Formula, Space group, Functional, Result
C14H20Cl2N4O4, "P-1, No. 2", r²SCAN+rVV10, elastic constant (C44) 9.2 GPa; elastic constant (C55) 2.8 GPa; elastic constant (C66) 11.3 GPa; elastic constant (C14) 3.0 GPa; elastic constant (C15) -2.1 GPa; elastic constant (C16) -7.9 GPa
NbPd12Ga3, "P4/mmm, No. 123", r²SCAN, "electrons per atom (filled shells, Nb 4d) 3.9; band centre from the Fermi level (filled shells, Nb 4d) -3.32 eV; electrons per atom (filled shells, Pd 4d) 9.3; band centre from the Fermi level (filled shells, Pd 4d) -2.87 eV; electrons per atom (filled shells, Ga 4s) 1.2; band centre from the Fermi level (filled shells, Ga 4s) -6.35 eV"